Simulation summary

According to PBEsol, GaSiO3 [P-31m] has a wavenumber of the lowest-lying optical phonon at the Brillouin zone centre (negative if imaginary) of 183.5 1/cm, a direction-averaged optical dielectric constant of 3.520, a static refractive index n(0) averaged over directions of 1.876 and a n_e − n_o of 0.075.
According to PET-MAD-S 1.6 (machine-learned potential), V2Ru2Ga [Cmcm] has a wavenumber of the lowest-lying optical phonon at the Brillouin zone centre (negative if imaginary) of 78.97 1/cm.
At the MEAM (force field) level, FeCoNi3 [R3m] shows a wavenumber of the lowest-lying optical phonon at the Brillouin zone centre (negative if imaginary) of 84.11 1/cm.
At the PBEsol level, InAl4As3Sb2 [Cm] shows a wavenumber of the lowest-lying optical phonon at the Brillouin zone centre (negative if imaginary) of 49.74 1/cm.
According to EAM (force field), NiCu4Al2 [R3m] has a wavenumber of the lowest-lying optical phonon at the Brillouin zone centre (negative if imaginary) of 31.74 1/cm.
At the PBEsol level, Sn3TeSe3 [P21/m] shows a wavenumber of the lowest-lying optical phonon at the Brillouin zone centre (negative if imaginary) of 27.80 1/cm.
According to r2SCAN, Co2Pt5Ni3 [C2/m] has a wavenumber of the lowest-lying optical phonon at the Brillouin zone centre (negative if imaginary) of 79.26 1/cm.
At the EAM (force field) level, Au3Cu7 [C2/m] shows a wavenumber of the lowest-lying optical phonon at the Brillouin zone centre (negative if imaginary) of 62.15 1/cm.
According to PBEsol, MgCd2Hg2Se5 [I-4m2] has a wavenumber of the lowest-lying optical phonon at the Brillouin zone centre (negative if imaginary) of 20.89 1/cm.
At the PBEsol level, Au7Ag5 [C2/m] shows a wavenumber of the lowest-lying optical phonon at the Brillouin zone centre (negative if imaginary) of 43.85 1/cm.
At the r2SCAN level, FeCo2Pt5Ni2 [P4/mmm] shows a wavenumber of the lowest-lying optical phonon at the Brillouin zone centre (negative if imaginary) of 45.71 1/cm.
According to SevenNet-l3i5 (machine-learned potential), SrAg2GeS4 [Pmn21] has a wavenumber of the lowest-lying optical phonon at the Brillouin zone centre (negative if imaginary) of 26.77 1/cm.